Crystal  System  Method  ²⁷Al quadrupolar coupling constant [MHz]  N↑ − N↓ in the atom's Voronoi cell [electrons]
2H-AlN  Sc$_{Al}$–Si$_{Al}$, charge 0, spin 1/2, about C1 symmetry, nucleus: Al with 4 N at 1.86 to 1.91 Å, 5.29 Å from the atom with the most spin  DD-PBE0 on HSE06 geometries  2.30  0.011
corundum (Al$_{2}$O$_{3}$)  Ca$_{Al}$–Ca$_{Al}$, charge -1, spin 1/2, about C1 symmetry, nucleus: Al with 6 O at 1.84 to 1.99 Å, 1.85 Å from the atom with the most spin  PBEsol on HSE06 geometries  2.82  -0.001